rev-vdW-DF2 run on CH2CH* → CH2C* + H* on Mo(111) finished: d_TS(C-H), breaking bond = 1.40 Å, modulus of the imaginary harmonic frequency of the transition structure on a rigid slab = 654 cm⁻¹, net adsorbate charge at the transition state from Bader analysis = -1.15 e, change in forward activation energy on including zero-point energy = -0.14 eV
rev-vdW-DF2 run on the reaction NiCp2* → Ni(cyclo[CCHCHCHCH])(Cp)* + H* on Ni/Si-terminated NiSi(111) finished: d_TS(C-H), breaking bond = 1.59 Å, modulus of the imaginary harmonic frequency of the transition structure on a rigid slab = 694 cm⁻¹, net adsorbate charge at the transition state from Bader analysis = -1.33 e, change in forward activation energy on including zero-point energy = -0.16 eV